First-principles data

Mg5Al3 (space group Amm2) | DFT-PBE (remark: doubtful) | alloy formation energy referenced to the P63/mmc phases of magnesium and aluminum 5.590 meV/atom